(101) face of low-cristobalite SiO2 carrying 4.9 Cl atoms per nm², one impact of a neutral 25 eV Ar atom, incident along the normal, on a line that passes 1.52 Å from Cl 1.5 Å above the top and 1.48 Å from Si 0.5 Å below the top, slab at 0 K, depths below the host's highest atom, negative above it by r2SCAN molecular dynamics (remark: one trajectory, not a mean) => kinetic energy of the projectile (at 34 fs) 13.74 eV, kinetic energy of the projectile (at 42 fs) 13.30 eV, kinetic energy of the projectile (at 58.5 fs) 9.59 eV, kinetic energy of the projectile (at 83.8 fs) 4.22 eV, kinetic energy of the projectile (at 115.4 fs) 2.01 eV, kinetic energy of the projectile (at 198.5 fs) 0.36 eV
SiH2I2(ads) → SiHI2(ads) + H(ads) on TiSi2(111) (C54 phase, Si termination, F precoverage 15.4 nm⁻²), 1.36 nm² cell by harmonic transition-state theory on rev-vdW-DF2 (remark: this method missed its lab check on clean surfaces' barriers; the layer has a lower arrangement that the search missed; the surface itself rearranges; counts from the reactant's rearranged layer; the top may be too high, as its layer is in a higher form than the reactant's; may include a further rebuilding of the surface) => log10 of the reaction probability per collision from the gas (300 °C, if the layer doesn't block it) -10.5
SiO2 on 4H-SiC(11-20), O atom (bonded to 3 Si at 1.73 to 1.96 Å; 0.4 Å from the defect's centre; 1.1 Å into the 4H-SiC from the interface) at a C vacancy (charge 0; 0.8 Å into the 4H-SiC from the interface) in a stack by PBEsol ΔSCF on HSE06 geometries (remark: atoms' shifts narrowly missed their lab check; one small model of the interface; atoms move off their sites; includes this model's interface dipole) => core-level O 1s binding-energy shift (relative to the mean line inside the amorphous SiO2 without the defect) 0.15 eV, initial-state part of the O 1s shift (relative to the mean line inside the amorphous SiO2 without the defect) 1.45 eV, final-state (screening) part of the O 1s shift (relative to the mean line inside the amorphous SiO2 without the defect) -1.30 eV
Ca-substituted Ruddlesden-Popper Sr5Ti4O13 (2 Ca on Sr sites per 2 f.u.), lowest arrangement found, stress-free, space group Cc, the ideal Ruddlesden-Popper cell's axes a ≤ b, single domain at 0 K and fixed strain by r2SCAN+rVV10 with PBEsol's Born charges and ε∞ (remark: this method missed its lab check; functionals disagree over twofold along one direction; the cell is polar, so this may be a frozen ferroelectric's response) => lowest principal static permittivity 48.9, middle principal static permittivity 249, highest principal static permittivity 280
gaseous Sn(allyl), name: (allyl)tin by binary-encounter-Bethe (BEB) theory on G0W0 levels//ωB97X-D3(BJ) (remark: this method missed its lab check) => peak total electron-impact ionization cross section 13.4 Å²
fourth intermediate in the aqueous cleavage of the Si-O bond of SiF3-OSi(OH)3 (a cluster model of SiO2) by OH⁻, 6 further explicit waters, etchant at 1 mol/L, associative path; at this point: adduct by ωB97M-V/SMD//B3LYP-D4 => Si-O Wiberg bond order (bond to the leaving group) 0.53, intrinsic atomic orbital charge on the central Si 1.91 e, intrinsic atomic orbital charge on the leaving O -1.04 e
gaseous Cu(acac)2, name: bis(acetylacetonato)copper by G0W0@ωB97X-D3(BJ)//ωB97X-D3(BJ) (remark: not checked against measurements) => binding energy of occupied level 25 (counted from the highest, with levels of like energy grouped) 13.5 eV, binding energy of occupied level 26 (counted from the highest, with levels of like energy grouped) 13.5 eV, binding energy of occupied level 27 (counted from the highest, with levels of like energy grouped) 13.6 eV, binding energy of occupied level 28 (counted from the highest, with levels of like energy grouped) 13.7 eV, binding energy of occupied level 29 (counted from the highest, with levels of like energy grouped) 14.2 eV, binding energy of occupied level 30 (counted from the highest, with levels of like energy grouped) 14.2 eV
3C-silicon carbide [F-43m, no. 216], substitutional Ni on the Si site (Ni_Si), 3C polytype, charge +1, spin 1/2, about C3v symmetry, nucleus: Si with 4 C at 1.87 to 1.89 Å, 3.13 Å from the atom with the most spin, mean of 3 alike by r2SCAN on HSE06 geometries => net spin on the atom (in its Voronoi cell) 0.013 electrons
rock-salt Al0.75Sc0.25N co-doped with 4.17 at.% Ca and 4.17 at.% Hf (cation basis), stress-free, one quasi-random Al32Sc12Hf2Ca2N48 cell by r2SCAN+rVV10 => volume per cation site 18.96 Å³
hydroxylated wurtzite ZnO(10-10), with 3.0 terminal OH, 3.0 bridging OH and 3.0 H2O per nm², C atom (in C2H3O2; bonded to 3 H and C) of reacted acetic acid (split into C2H3O2 (on Zn) and H (on O)), coverage 0.75 per nm² by HSE06 ΔSCF on r2SCAN+rVV10 geometries (remark: not checked against measurements; other products may be lower) => core-level C 1s binding-energy shift (relative to C bonded to 3 H and C in gaseous AcOH) -1.35 eV
tantalum hemicarbide [P-3m1, no. 164], vacancy-mediated migration of Nb, on Ta's site, paired with a vacancy of Ta, rich limits set by the pure elements or spontaneous vacancies, ignoring other compounds by RPBE on r2SCAN geometries (remark: the same calculation in r2SCAN missed its lab check; diffusion in real samples may be far faster) => activation energy of diffusion with equilibrium vacancies (Ta-rich) 8.17 eV, activation energy of diffusion with equilibrium vacancies (C-rich) 7.18 eV
amorphous In-Ga-Zn oxide (In:Ga:Zn = 1:1:2), O atom (neighbours Zn at 1.92 Å (which has 4 O), Zn at 1.96 Å (3 O), Zn at 1.98 Å (3 O), In at 2.20 Å (5 O); 2.82 Å from the defect) at an O vacancy holding two H (charge 0; as two H on metals; the missing O was bonded to 1 Ga and 2 Zn; nearest metals Ga at 1.9 Å, Zn at 1.9 Å, Zn at 2.1 Å, Zn at 3.1 Å and Ga at 3.3 Å) by r2SCAN ΔSCF (remark: not checked against measurements; a learned potential made the glass) => core-level O 1s binding-energy shift (relative to its element's mean in the defect-free film) 0.16 eV